ordered Ga0.5Al0.125In0.375P (space group R3m)
functional: LDA
incompressibility: 81 GPa